Calculated properties

Ba5Ga2 [Ibam, orthorhombic], (301) surface plane
functional: r²SCAN+rVV10
work function: 2.40 eV

BaPd2Sn [P6_3/mmc, hexagonal], (10-12) surface plane
functional: r2SCAN
work function: 3.34 eV

Cu6IrO8 [Immm, orthorhombic], (010) surface plane
functional: r2SCAN
work function: 5.53 eV

Er2RhSi3 [Fddd], (001) surface
functional: r2SCAN
work function: 2.34 eV

WNiB [Pnma, orthorhombic], (101) surface plane, treated as non-magnetic
functional: r2SCAN
work function: 5.00 eV

Mo2COS [Cmcm, orthorhombic], (010) surface plane
functional: r2SCAN
work function: 4.87 eV

MnGa2 [P-1, triclinic], (210) surface plane
functional: r2SCAN
work function: 4.28 eV

ScTi6C3O6 [P-31m, trigonal], (2-1-12) surface plane
functional: r2SCAN
work function: 3.38 eV

Sr3Be2ZnSi3 [Cmcm], (112) surface
functional: r2SCAN
work function: 3.20 eV

Ba3Ca3CuSb2 [P-62m, hexagonal], (10-10) surface plane
functional: r2SCAN
work function: 2.04 eV

SrTi2N3 [Immm, orthorhombic], (112) surface plane
functional: PBEsol
work function: 2.67 eV

Pd3Bi4 [C2/m, monoclinic], (20-1) surface plane
functional: r2SCAN
work function: 4.06 eV

MnNiRh2Ga2 [Immm, orthorhombic], (010) surface plane
functional: r2SCAN
work function: 4.73 eV

SmCo2Si2 [I4/mmm, tetragonal], (116) surface plane, treated as non-magnetic
functional: r2SCAN
work function: 3.88 eV

ErPt2 [Fd-3m, cubic], (110) surface plane
functional: r2SCAN
work function: 4.10 eV

Zr2Be2C3 [R-3m, rhombohedral], (01-18) surface plane
functional: r2SCAN
work function: 4.05 eV

UHf3C4 [C2/m], (001) surface
functional: r2SCAN
work function: 2.39 eV

CaBe2Te2 [R-3m, rhombohedral], (10-14) surface plane
functional: r²SCAN+rVV10
work function: 2.78 eV

Hf6Pd16Ga7 [Fm-3m], (100) surface
functional: r2SCAN
work function: 4.28 eV

NiPd5 [P4/mmm], (102) surface
functional: r2SCAN
work function: 4.77 eV

Y2RuIr [Fm-3m, cubic], (211) surface plane
functional: r2SCAN
work function: 3.22 eV

Hf5Sn3 [P6_3/mcm, hexagonal], (10-12) surface plane
functional: r2SCAN
work function: 4.13 eV

ScHf5N3 [C2/m, monoclinic], (010) surface plane
functional: r2SCAN
work function: 3.53 eV

Fe3Ga2 [C2/m, monoclinic], (100) surface plane
functional: r2SCAN
work function: 4.39 eV

NbBe3 [R-3m], (01-12) surface
functional: r²SCAN+rVV10
work function: 4.19 eV

HfSb [Cmcm, orthorhombic], (010) surface plane
functional: r2SCAN
work function: 4.15 eV

TiTa2W3Re4 [R-3m], (10-17) surface
functional: r2SCAN
work function: 4.52 eV

Ag3Ge5As4P2 [I-42m, tetragonal], (110) surface plane
functional: r2SCAN
work function: 4.96 eV

Zr3AlGe2Si3 [Cmcm], (103) surface
functional: r2SCAN
work function: 4.04 eV

orthorhombic Cu3Ge, (010) surface plane
functional: r2SCAN
work function: 4.83 eV
experimental value: Cu3Ge (ε1, orthorhombic, Pmmn): work function = 4.47 eV (film, epitaxial on c-plane sapphire, average, calibrated against HOPG, KPFM)

PtCu2Ag5 [P4/mmm, tetragonal], (113) surface plane
functional: r2SCAN
work function: 4.48 eV

Ta3Ru8Al5 [P4/mmm], (114) surface
functional: r2SCAN
work function: 4.65 eV